Calculated properties

Formula; Symmetry; Theory; Lowest optical-branch frequency at the BZ center (negative for an imaginary mode) [cm⁻¹]
CrRh2; P-62m, No. 189; DFT (PBEsol); 114.6
Au7Ag5; C2/m; EAM (force field); 41.28
Y3ZnGa3Ge2; P-62m; PET-OMAD-S (machine-learned potential); 71.53
Fe3CoPt4; P4/mmm, No. 123; PET-OMat-S (machine-learned potential); 51.88